Calculated properties

Q: What does harmonic transition-state theory on RPBE//rev-vdW-DF2 give for the reaction CH3NHCH* → CH3NHC* + H* on Rh(111)?
A: The log10(k1/s⁻¹), forward step, T = 200 °C is 9.9, the log10(k1/s⁻¹), forward step, T = 300 °C is 10.7, the log10(k1/s⁻¹), forward step, T = 400 °C is 11.2 and the log10(k_rev/s⁻¹) at 300 °C, per site at unit coverages is 2.9.

Q: What does r2SCAN ΔSCF on r2SCAN+rVV10 geometries give for a C atom (in C3H9Si; bonded to 3 H and Si; one of 3 alike) of reacted SiMe3Cl (split into C3H9Si (on O) and Cl (on In)) on bare bixbyite In2O3(111) (coverage 0.56 per nm²) (remark: not checked against measurements; other products may be lower)?
A: The C 1s binding energy shift relative to C bonded to 3 H and one Si in gas-phase SiMe3Cl is -1.40 eV, the initial-state part of the C 1s shift (relative to C bonded to 3 H and Si in gaseous SiMe3Cl) is -0.33 eV and the final-state (screening) part of the C 1s shift (relative to C bonded to 3 H and Si in gaseous SiMe3Cl) is -1.07 eV.

Q: What does RPBE on rescaled rev-vdW-DF2 geometries give for outward diffusion of H at the Al/Ni-terminated NiAl(110) surface (1.4 H atoms/nm², from its most stable site up to 2.15 Å deep to that on the surface) (remark: not checked against measurements)?
A: The overall activation barrier Ea (not ZPE-corrected) is 0.34 eV.

Q: What does r2SCAN-D4//PBE0-D3(BJ) give for the gas-phase reaction [B(vinyl)3]2 → 2 B(vinyl)3 (remark: not checked against measurements; the dimer is a loose pair)?
A: The enthalpy of dissociation at 298 K is 16.9 kJ mol⁻¹.

Task: estimate the PBE0-D3(BJ)//ωB97X-D3(BJ) result for gaseous AsO2H (name: hydridodioxoarsenic) (remark: not checked against measurements).
Answer: vertical ionization energy 11.71 eV, adiabatic IE 11.27 eV, EA_v 0.81 eV, EA_adiab 2.14 eV and vertical electron detachment energy of the anion 2.95 eV

Task: estimate the RPBE//r2SCAN+rVV10 result for the reaction BH3(g) → BH2* + H* (dissociative adsorption) at neighbouring atoms of two dimers in one row (bare Ge and bare Ge) on clean Ge(001)-(2×1) surface (2.56 nm² cell) (remark: not checked against measurements).
Answer: energy of adsorption before reaction, with negative values for bound states -0.88 eV and reaction energy with the separated reactants as the zero of energy, to the product -0.57 eV

Task: estimate the r2SCAN+rVV10 result for the tetragonal polymorph of Hf₀.₅Zr₀.₅O₂ (P42/nmc) with 3.12% of its cation sites taken by Sc and 3.12% by Ta (stress-free, one quasi-random Hf15Zr15ScTaO64 cell).
Answer: Sc effective coordination number 6.5, mean bond length at Sc sites 2.165 Å, Hf effective coordination number 6.6, mean bond length at Hf sites 2.140 Å, Zr effective coordination number 6.7 and mean bond length at Zr sites 2.152 Å

Q: What does r2SCAN-D4//ωB97X-D3(BJ) give for gaseous GaH2(AsH3) (name: (arsine)dihydridogallium) (remark: not checked against measurements)?
A: The vertical ionization energy is 6.97 eV, the adiabatic IE is 6.12 eV, the EA_v is 0.53 eV, the EA_adiab is 1.09 eV and the vertical electron detachment energy of the anion is 1.44 eV.

Q: What does rev-vdW-DF2//r2SCAN+rVV10 give for the reaction BH3(g) → BH2* + H* (dissociative adsorption) at the two atoms of one dimer (bare Si and bare Si) on H/Si(001)-(2×1), H-covered everywhere but the reaction site (2.36 nm² cell) (remark: not checked against measurements)?
A: The reaction energy with the separated reactants as the zero of energy, to the product is -2.09 eV.

Task: estimate the scalar-relativistic CCSD(T) result for an isolated pair of neutral He atoms (lowest electronic state found, head-on collision, by centre-of-mass energy) (remark: the same calculation in r2SCAN missed its lab check on noble gases' repulsion below 80 eV).
Answer: closest-approach distance at 1 eV 1.334 Å, closest-approach distance at 3 eV 1.070 Å, closest-approach distance at 10 eV 0.768 Å, closest-approach distance at 30 eV 0.4788 Å, closest-approach distance at 100 eV 0.2319 Å and closest-approach distance at 300 eV 0.1156 Å

Task: estimate the ωB97M-V//ωB97X-D3(BJ) result for the gas-phase dissociation TeCl(OMe)⁻ → Te(OMe) + Cl⁻ (remark: not checked against measurements).
Answer: dissociation energy at 0 K 1.10 eV

Q: What does HSE give for F_O-N_O in monoclinic ZnGaInO₄ [P2/m, monoclinic] (Ga and Zn ordered in rows, charge +1, spin 1/2, on the O site with 2 Ga and 2 Zn at a mean 2.03 Å and the O site with 3 In and 1 Zn at a mean 2.12 Å, about Cs symmetry, nucleus: O with 1 Ga at 1.96 Å and 3 In at 2.19 to 2.24 Å, 2.81 Å from the atom with the most spin, mean of 2 alike)?
A: The p-projected spin magnetization within the atom's PAW sphere is 0.021 electrons.

Task: estimate the r2SCAN+rVV10 result for a free-standing HfO₂ slab (parent phase: monoclinic P21/c, orientation: (001), cation layers: 6) (with 2 × (O replaced by NH) on each face per 26 Å² cell) (remark: not checked against measurements).
Answer: d_1,2 (cation layers numbered from the surface, mean of both surfaces) 2.526 Å, d_2,3 (cation layers numbered from the surface, mean of both surfaces) 2.614 Å and d_3,4 (cation layers numbered from the surface, mean of both surfaces) 2.617 Å

Task: estimate the LDA result for 2L-HfSe₂ (antiparallel, AbC AcB → AbC BaC sliding) (at +4% biaxial strain, sites lettered from the bottom, anions in capitals) (remark: not checked against measurements).
Answer: C11 component of the monolayer's 2D stiffness tensor 58.7 N/m and C12 component of the monolayer's 2D stiffness tensor 5.7 N/m

Task: estimate the transition-state theory on r2SCAN+rVV10 result for MoO2Cl2 adsorbed on a full inhibitor layer of butylamine (bound by BuNH2 → C4H10N* + ½ H2; 5.9 per nm²), less one molecule per cell, on bare Mo(110) (1.54 nm² cell, gas at 10 Pa) (remark: not checked against measurements; it binds more strongly between the inhibitors; the adsorbed precursor is ionized, so this holds only at about one per cell; with estimated vibrations).
Answer: common logarithm of the fraction of sites occupied by the intact molecule at equilibrium at 400 °C, disregarding reactions -6.0

Task: estimate the LAK + Landauer transport result for substitutional Cu on Co sites at the Σ11 (113)[11̄0] STGB in fluorite CoSi₂ (2.13 solute atoms per nm²) (remark: the same calculation in r2SCAN missed its lab check on pure metals' clean boundaries; the solute hardly binds there; the solute's site lies off the boundary plane; may not be converged).
Answer: added area-specific resistance vs. the undoped boundary -0.31 fΩ m², specific resistance 1.76 fΩ m², 1 − T̄ (T̄ = mean electron transmission probability) 58.3 % and Landauer conductance per unit area 0.3317 ×10¹⁵ S/m²

Task: estimate the r2SCAN with HSE06 band edges result for the point defect Br_N in monoclinic Al₇InN₈ [Cm, monoclinic] (an ordered alloy, on the 2a site with 4 Al neighbours at a mean 1.94 Å) (remark: a lower state may be missing; a further charge may be stable).
Answer: max. stable charge state q 2 e and lowest charge state that is stable 1 e

Task: estimate the harmonic transition-state theory on optB88-vdW//rev-vdW-DF2 result for the Ru(CH₂CHCHCH₂)* + O* → Ru(CH₂CHCHCH)* + OH* step on the (101̄5) surface of Ru (remark: the same calculation in rev-vdW-DF2 missed its lab check on barriers).
Answer: lg(kf/s⁻¹) at 200 °C, site-normalised, unit coverages -5.5, lg(kf/s⁻¹) at 300 °C, site-normalised, unit coverages -2.2, lg(kf/s⁻¹) at 400 °C, site-normalised, unit coverages 0.1 and log10(k_rev/s⁻¹) at 300 °C, per site at unit coverages -0.8

Q: What does HSE06 on r2SCAN+rVV10 geometries give for a free-standing Hf₀.₅Zr₀.₅O₂ slab (parent phase: monoclinic P21/c, orientation: (1̄01), cation layers: 8) (Hf and Zr in alternate planes, with 1 × (O replaced by NH) on each face per 35 Å² cell) (remark: not checked against measurements; sensitive to the arrangement of H; the k-mesh can miss a band edge)?
A: The average bulk-based EA of the two surfaces is 1.68 eV.

Task: estimate the GGA-PBEsol result for La-doped tetragonal (P42/nmc) Hf₀.₅Zr₀.₅O₂ with La on 6.25% of cation sites and compensating vacancies on 1.56% of O sites (clamped to the polar phase's (111) plane at +3% biaxial strain, in its own lowest orientation, one quasi-random Hf15Zr15La2O63 cell) (remark: not checked against measurements; the tetragonal cell is distorted, and is tetragonal only on average).
Answer: mean optical dielectric constant 5.27

Q: What does r2SCAN+rVV10 give for polar orthorhombic (Pca21) Hf0.5Zr0.5O2 with Sc on 6.25% of the cation sites and compensating vacancies on 1.56% of the O sites ((111) film at +2% biaxial strain, one quasi-random Hf15Zr15Sc2O63 cell)?
A: The mean Born effective charge on Sc atoms is 3.92 e, the mean Born effective charge on Hf atoms is 5.21 e, the mean Born effective charge on Zr atoms is 5.30 e and the mean Born effective charge on O atoms is -2.63 e.

Q: What does r2SCAN ΔSCF give for an O atom (neighbours Ga at 1.84 Å (which has 4 O), Ga at 1.84 Å (3 O), Zn at 1.96 Å (4 O); 2.39 Å from the defect) at an O vacancy holding one H (charge -1; as H on metal; the missing O was bonded to 3 Ga; nearest metals Ga at 1.8 Å, Ga at 2.4 Å, Ga at 2.5 Å, Ga at 2.6 Å and Zn at 3.0 Å) in a-Ga-Zn-O (cation ratio Ga:Zn = 2:1) (remark: not checked against measurements; a learned potential made the glass; metals trap two of the electrons, and in HSE06 such forms are almost never as stable as charge +1; without the cell's charged background, about 0.2 eV higher per unit of positive charge)?
A: The ΔBE(O 1s) relative to the O mean in the defect-free film is -0.49 eV.

Q: What does r²SCAN give for SiGe (F-43m) with Bi on 3.7% of the Ge sites (8.7×10²⁰ cm⁻³) (ordered alloy, periodic array of neutral dopants, at the undoped r2SCAN lattice, no spin-orbit coupling) (remark: not checked against measurements)?
A: The host-core-aligned shift of the valence band maximum (VBM) with doping is -0.029 eV, the VBM spectral weight is 99 %, the fraction of the valence band edge state on bismuth is 3.3 %, the shift of the conduction band minimum on doping, referenced to the host atomic cores is -0.082 eV, the band-unfolding weight of the CBM state is 95 % and the bismuth character of the conduction band edge is 5.0 %.

Q: What does ωB97M-V/C-PCM//B3LYP-D4 give for the SiH₂(OH)-Si(SiH₃)(GeH₃)₂ + H₂O₂ reaction in water (Si-Si bond oxidation, SiGe cluster model) (3 further explicit waters, etchant at 1 mol/L, multistep oxidation) (remark: this method missed its lab check)?
A: The Gibbs free energy barrier at 25 °C (largest rise from the reactants or any preceding minimum) is 90.5 kJ mol⁻¹ and the log₁₀(k_TST/s⁻¹) per bond (25 °C, [etchant] = 1 M) is -3.1.

Q: What does ωB97M-V//ωB97X-D3(BJ) give for the Fe + S dissociation channel of the isolated FeS molecule (remark: not checked against measurements)?
A: The 0 K bond dissociation energy is 3.02 eV.

Q: What does r²SCAN give for amorphous In-Si oxide (In:Si = 5:1) (remark: a learned potential made the glass; not checked against measurements)?
A: The mean effective mass of electrons is 0.248 m0, the high-frequency relative permittivity (ε∞) is 4.03 and the density is 6.14 g/cm³.

Q: What does PBEsol (partly with r2SCAN force constants) + T-matrix and Boltzmann transport give for the point defect Sb_Al in B3 AlP (charge +2, no free-carrier scattering) (remark: the same calculation in r2SCAN missed its lab check on dopants that give free carriers; the defect's scattering is probably a little low)?
A: The κL at 300 K with 1 × 10¹⁷ defects/cm³ is 82.3 W/mK, the kL (300 K, defect conc. 1e18 cm⁻³) is 79.2 W/mK, the phonon thermal conductivity at 300 K and a defect density of 1 × 10¹⁹ cm⁻³ is 64.5 W/mK, the κL at 300 K with 1 × 10²⁰ defects/cm³ is 36.2 W/mK and the κph (T = 300 K, n_def = 1 × 10²¹ cm⁻³) is 12.8 W/mK.

Task: estimate the scalar-relativistic r2SCAN result for an isolated Ne⁰–Xe⁰ atom pair (lowest electronic state found, relative to the separate atoms) (remark: this method missed its lab check on noble gases' repulsion below 80 eV).
Answer: interatomic potential at 1.8 Å 6.368 eV, interatomic potential at 2 Å 3.357 eV, interatomic potential at 2.2 Å 1.712 eV, interatomic potential at 2.4 Å 0.844 eV, interatomic potential at 2.6 Å 0.399 eV and interatomic potential at 2.8 Å 0.178 eV

Task: estimate the PBE0-D3(BJ) result for the gas-phase reaction [Zn(NHMe)2]2 → 2 Zn(NHMe)2 (remark: not checked against measurements).
Answer: enthalpy of dissociation at 298 K 147.1 kJ mol⁻¹ and entropy of reaction at 298 K and 1 bar 193 J/(mol K)

Q: What does r2SCAN+rVV10 give for GeH₄ on clean Al(111) (coverage 0.91 per nm², intact)?
A: The smallest interatomic distance between non-bonded adsorbate Ge and surface Al atoms is 4.12 Å and the largest Ge-H bond length change upon adsorption is 0.005 Å.

Task: estimate the r2SCAN+rVV10 result for the reaction O-[C4H12NSi]* + Ru(EtCp)2 → O-Ru(EtCp)* + [C4H12NSi]EtCp* (Ru(EtCp)2 = bis(ethylcyclopentadienyl)ruthenium) at a full inhibitor layer of bis(dimethylamino)dimethylsilane (bound by SiMe2(NMe2)2 + H* → SiC4H12N* + C2H7N; 2.0 per nm²), less one molecule per cell, on amorphous TiO₂ with 4.1 OH/nm² (1.46 nm² cell) (remark: not checked against measurements; an unconfirmed saddle; one patch of a glass that a learned potential made).
Answer: apparent barrier (transition state vs. separated reactants) 2.66 eV and activation barrier from the adsorbed state 3.67 eV

Q: What does HSE06 ΔSCF give for a Si atom (bonded to 4 O at 1.58 to 1.81 Å; 3.3 Å from the defect's centre; 1.3 Å into the amorphous SiO2 from the Si/SiO2 interface at the channel's upper face) at a Si dangling bond (backed by three Si, a centre of the Pb family) (charge +1; 0.5 Å into the Si from the Si/SiO2 interface at the channel's upper face) in a stack of HfO2/SiO2 on Si(110) (remark: atoms' shifts narrowly missed their lab check; one small model of the interface; the frozen core made Si's shifts 12% too large in test molecules; includes this model's interface dipole)?
A: The Si 2p core-level binding-energy shift ΔEB from the average peak position inside the pristine silicon is 3.88 eV.